Computed values

r2SCAN gives Th(AsO$_4$)F (space group No. 12) an rms displacement of O along the a axis at 298 K of 0.111 angstrom, a square root of the b-axis mean-square displacement of O at 298 K of 0.124 angstrom, a square root of the c-axis mean-square displacement (MSD) of O at 298 K of 0.100 angstrom, an rms displacement of F along the a axis at 298 K of 0.092 angstrom, a square root of the b-axis mean-square displacement of F at 298 K of 0.219 angstrom and a square root of the c-axis mean-square displacement (MSD) of F at 298 K of 0.090 angstrom.
r2SCAN predicts that YBiO$_3$ (space group No. 15) has an rms displacement of Y along the a axis at 298 K of 0.077 angstrom, a square root of the b-axis mean-square displacement of Y at 298 K of 0.084 angstrom, a square root of the c-axis mean-square displacement (MSD) of Y at 298 K of 0.074 angstrom, an rms displacement of Bi along the a axis at 298 K of 0.095 angstrom, a square root of the b-axis mean-square displacement of Bi at 298 K of 0.086 angstrom and a square root of the c-axis mean-square displacement (MSD) of Bi at 298 K of 0.093 angstrom.
r2SCAN predicts that YRh$_4$B$_4$ (space group No. 137) has a square root of the c-axis mean-square displacement (MSD) of Y at 298 K of 0.066 angstrom, an Y RMS displacement ⊥ c at 298 K of 0.078 angstrom, a square root of the c-axis mean-square displacement (MSD) of Rh at 298 K of 0.067 angstrom, a Rh RMS displacement ⊥ c at 298 K of 0.067 angstrom, a square root of the c-axis mean-square displacement (MSD) of B at 298 K of 0.085 angstrom and a B RMS displacement ⊥ c at 298 K of 0.082 angstrom.
r²SCAN+rVV10 gives MgCdTe2 (space group I-42d) a square root of the c-axis mean-square displacement (MSD) of Mg at 298 K of 0.142 angstrom, a Mg RMS displacement ⊥ c at 298 K of 0.143 angstrom, a square root of the c-axis mean-square displacement (MSD) of Cd at 298 K of 0.151 angstrom, a Cd RMS displacement ⊥ c at 298 K of 0.153 angstrom, a square root of the c-axis mean-square displacement (MSD) of Te at 298 K of 0.130 angstrom and a Te RMS displacement ⊥ c at 298 K of 0.131 angstrom.
r2SCAN gives BiAlCrO$_6$ (space group No. 102) a square root of the c-axis mean-square displacement (MSD) of Bi at 298 K of 0.050 angstrom, a Bi RMS displacement ⊥ c at 298 K of 0.060 angstrom, a square root of the c-axis mean-square displacement (MSD) of Al at 298 K of 0.057 angstrom, an Al RMS displacement ⊥ c at 298 K of 0.065 angstrom, a square root of the c-axis mean-square displacement (MSD) of Cr at 298 K of 0.051 angstrom and a Cr RMS displacement ⊥ c at 298 K of 0.059 angstrom.
r2SCAN gives Ba$_3$AgBiO$_6$ (space group No. 167) a square root of the c-axis mean-square displacement (MSD) of Ag at 298 K of 0.082 angstrom, an Ag RMS displacement ⊥ c at 298 K of 0.190 angstrom, a square root of the c-axis mean-square displacement (MSD) of Ba at 298 K of 0.091 angstrom, a Ba RMS displacement ⊥ c at 298 K of 0.090 angstrom, a square root of the c-axis mean-square displacement (MSD) of Bi at 298 K of 0.068 angstrom and a Bi RMS displacement ⊥ c at 298 K of 0.071 angstrom.
r2SCAN gives Sr(OH)Cl (space group P63mc) a square root of the c-axis mean-square displacement (MSD) of Sr at 298 K of 0.132 angstrom, a Sr RMS displacement ⊥ c at 298 K of 0.101 angstrom, a square root of the c-axis mean-square displacement (MSD) of O at 298 K of 0.120 angstrom, an O RMS displacement ⊥ c at 298 K of 0.116 angstrom, a square root of the c-axis mean-square displacement (MSD) of H at 298 K of 0.135 angstrom and a H RMS displacement ⊥ c at 298 K of 0.217 angstrom.
r2SCAN predicts that Ca$_2$ZrS$_4$ (space group No. 55) has an rms displacement of Ca along the a axis at 298 K of 0.098 angstrom, a square root of the b-axis mean-square displacement of Ca at 298 K of 0.141 angstrom, a square root of the c-axis mean-square displacement (MSD) of Ca at 298 K of 0.087 angstrom, an rms displacement of Zr along the a axis at 298 K of 0.117 angstrom, a square root of the b-axis mean-square displacement of Zr at 298 K of 0.090 angstrom and a square root of the c-axis mean-square displacement (MSD) of Zr at 298 K of 0.106 angstrom.
r²SCAN+rVV10 gives BiTeCl (bismuth tellurium chloride) (space group No. 186) a square root of the c-axis mean-square displacement (MSD) of Bi at 298 K of 0.158 angstrom, a Bi RMS displacement ⊥ c at 298 K of 0.107 angstrom, a square root of the c-axis mean-square displacement (MSD) of Te at 298 K of 0.137 angstrom, a Te RMS displacement ⊥ c at 298 K of 0.110 angstrom, a square root of the c-axis mean-square displacement (MSD) of Cl at 298 K of 0.143 angstrom and a Cl RMS displacement ⊥ c at 298 K of 0.141 angstrom.
r2SCAN predicts that Cu$_3$NbSeS$_3$ (space group No. 160) has a square root of the c-axis mean-square displacement (MSD) of S at 298 K of 0.101 angstrom and a S RMS displacement ⊥ c at 298 K of 0.097 angstrom.
r2SCAN gives SrSO$_4$ (strontium sulphate) (space group No. 14) an rms displacement of Sr along the a axis at 298 K of 0.090 angstrom, a square root of the b-axis mean-square displacement of Sr at 298 K of 0.088 angstrom, a square root of the c-axis mean-square displacement (MSD) of Sr at 298 K of 0.087 angstrom, an rms displacement of S along the a axis at 298 K of 0.080 angstrom, a square root of the b-axis mean-square displacement of S at 298 K of 0.081 angstrom and a square root of the c-axis mean-square displacement (MSD) of S at 298 K of 0.080 angstrom.
r2SCAN predicts that Ag2ScInS4 (space group I-4) has a square root of the c-axis mean-square displacement (MSD) of S at 298 K of 0.146 angstrom and a S RMS displacement ⊥ c at 298 K of 0.140 angstrom.
r2SCAN predicts that CuMn$_3$Sn$_2$S$_8$ (space group No. 160) has a square root of the c-axis mean-square displacement (MSD) of Cu at 298 K of 0.108 angstrom, a Cu RMS displacement ⊥ c at 298 K of 0.115 angstrom, a square root of the c-axis mean-square displacement (MSD) of Mn at 298 K of 0.105 angstrom, a Mn RMS displacement ⊥ c at 298 K of 0.111 angstrom, a square root of the c-axis mean-square displacement (MSD) of Sn at 298 K of 0.088 angstrom and a Sn RMS displacement ⊥ c at 298 K of 0.099 angstrom.
r2SCAN gives KAgZrSeS2 (space group P21/m) an rms displacement of S along the a axis at 298 K of 0.104 angstrom, a square root of the b-axis mean-square displacement of S at 298 K of 0.089 angstrom and a square root of the c-axis mean-square displacement (MSD) of S at 298 K of 0.106 angstrom.
r²SCAN+U predicts that BiCrGeO$_6$ (space group No. 102) has a square root of the c-axis mean-square displacement (MSD) of O at 298 K of 0.061 angstrom and an O RMS displacement ⊥ c at 298 K of 0.078 angstrom.
r2SCAN predicts that LuCu$_2$O$_4$ (space group No. 15) has an rms displacement of Lu along the a axis at 298 K of 0.063 angstrom, a square root of the b-axis mean-square displacement of Lu at 298 K of 0.059 angstrom, a square root of the c-axis mean-square displacement (MSD) of Lu at 298 K of 0.063 angstrom, an rms displacement of Cu along the a axis at 298 K of 0.068 angstrom, a square root of the b-axis mean-square displacement of Cu at 298 K of 0.057 angstrom and a square root of the c-axis mean-square displacement (MSD) of Cu at 298 K of 0.068 angstrom.